Crystal & System & Theory & Remark & Calculated band-gap change ΔE_g for jellium hole doping of the pure host to the same carrier concentration [eV] \\
\hline
2H-MoSe2 (P63/mmc) with Ta on 4.17% of the Mo sites (6.7×10²⁰ cm⁻³) & bulk layered crystal, periodic array of neutral dopants, at the undoped r2SCAN+rVV10 lattice, no spin-orbit coupling & r²SCAN on r²SCAN+rVV10 geometries & the same calculation in HSE06 missed its lab check & 0.009 \\